HSE06 predicts that orthorhombic TaVSn (Imma) (remark: without LO-TO splitting) has a highest-frequency Γ mode without LO–TO splitting of 414 cm^-1.

PBEsol predicts that MgBeCd4Se2Te4 (C2) (+2% uniaxial strain along [010], other dimensions held) (remark: without LO-TO splitting) has a highest-frequency Γ mode without LO–TO splitting of 411 cm^-1.

r2SCAN predicts that Ag2Cu5 (I4/mmm) (remark: without LO-TO splitting) has a highest-frequency Γ mode without LO–TO splitting of 240 cm^-1.

SevenNet-l3i5 (machine-learned potential) predicts that trigonal BaIrSiO₆ (P312) (uniaxially strained by -2% along [112̄0]) (remark: without LO-TO splitting) has a highest-frequency Γ mode without LO–TO splitting of 702 cm^-1.

r2SCAN gives NiAs-type PtSn (+0.8% (112̄0) biaxial strain) (remark: without LO-TO splitting) a highest-frequency Γ mode without LO–TO splitting of 179 cm^-1.

HSE06 gives orthorhombic TaPt (Pmma) (remark: without LO-TO splitting) a highest-frequency Γ mode without LO–TO splitting of 180 cm^-1.

r2SCAN predicts that monoclinic Cu₂ZnSiSSe₃ (Cm) (under biaxial strain of +1.6% in the (001) plane, other dimensions fixed) (remark: without LO-TO splitting) has a highest-frequency Γ mode without LO–TO splitting of 436 cm^-1.

HSE06 predicts that orthorhombic Ca₂Co₂BSi (Immm) (under biaxial strain of -3% in the (100) plane, other dimensions fixed) (remark: without LO-TO splitting) has a highest-frequency Γ mode without LO–TO splitting of 911 cm^-1.

PBEsol gives hexagonal Ag₃In₂Ge (P6/mmm) (remark: without LO-TO splitting) a highest-frequency Γ mode without LO–TO splitting of 207 cm^-1.

PBEsol predicts that tetragonal Nb₂W (I4/mmm) (remark: without LO-TO splitting) has a highest-frequency Γ mode without LO–TO splitting of 233 cm^-1.

PBEsol predicts that tetragonal HfTiSi (P4/nmm) (uniaxially strained by +1.6% along [110]) (remark: without LO-TO splitting) has a highest-frequency Γ mode without LO–TO splitting of 365 cm^-1.

PBEsol gives tetragonal K₂CdSnS₄ (I4̄) (at 2 GPa) (remark: without LO-TO splitting) a highest-frequency Γ mode without LO–TO splitting of 362 cm^-1.

PBEsol predicts that orthorhombic V₂WSi₆ (C222) (remark: without LO-TO splitting) has a highest-frequency Γ mode without LO–TO splitting of 450 cm^-1.

PBEsol predicts that rhombohedral RuCo₂Ni₂ (R3̄m) (+1.6% (0001) biaxial strain) (remark: without LO-TO splitting) has a highest-frequency Γ mode without LO–TO splitting of 293 cm^-1.

PET-MAD-S 1.6 (machine-learned potential) predicts that cubic AgTeF₆ (Fm3̄m) (+2.4% (111) biaxial strain) (remark: without LO-TO splitting) has a highest-frequency Γ mode without LO–TO splitting of 452 cm^-1.

PBEsol gives cubic TiRhCuGa (F4̄3m) (-2.4% (111) biaxial strain) (remark: without LO-TO splitting) a highest-frequency Γ mode without LO–TO splitting of 255 cm^-1.

r2SCAN gives β1-Cu₃Al (Fm3̄m) (uniaxially strained by -1% along [001]) (remark: without LO-TO splitting) a highest-frequency Γ mode without LO–TO splitting of 302 cm^-1.

HSE06 gives chalcopyrite CdGeP2 (I-42d) (-3% biaxial strain in the (110) plane, other dimensions held) (remark: without LO-TO splitting) a highest-frequency Γ mode without LO–TO splitting of 427 cm^-1.

r2SCAN predicts that EuPdGe3 (I4mm) (on the lattice of EuNiGe3) (remark: without LO-TO splitting) has a highest-frequency Γ mode without LO–TO splitting of 269 cm^-1.

PBEsol gives trigonal AgAlSe₂ (silver aluminum diselenide) (P3m1) (keeping the AgAlS₂ lattice) (remark: without LO-TO splitting) a highest-frequency Γ mode without LO–TO splitting of 429 cm^-1.

PBEsol predicts that orthorhombic Cu₂HgGeS₂Te₂ (Fmm2) (-0.8% (010) biaxial strain) (remark: without LO-TO splitting) has a highest-frequency Γ mode without LO–TO splitting of 314 cm^-1.

BEEF-vdW predicts that tetragonal NbRh₄Al₅ (P4/mmm) (remark: without LO-TO splitting) has a highest-frequency Γ mode without LO–TO splitting of 389 cm^-1.

PET-OMAD-S (machine-learned potential) gives rhombohedral ordered MgS₀.₅Te₀.₅ (R3m) (remark: without LO-TO splitting) a highest-frequency Γ mode without LO–TO splitting of 362 cm^-1.

PBEsol predicts that AgCu2Al (I-4m2) (remark: without LO-TO splitting) has a highest-frequency Γ mode without LO–TO splitting of 268 cm^-1.